Computed values

Crystal; System; Theory; Remark; Mean bulk-based ionization potential (IP) of the top and bottom surfaces [eV]
isolated slab with 6 metal-atom layers built from bulk non-polar Pbcn Hf0.5Zr0.5O2 in the (100) orientation; Miller indices referred to a 4.9 × 5.7 × 5.2 Å cell, alternating Hf and Zr planes, 1 HF adsorbed per 30 Å² cell on each surface; one-shot HSE06 on r²SCAN+rVV10 orbitals and geometries; "this method missed its lab check; sensitive to the arrangement of H; the k-mesh can miss a band edge"; 9.00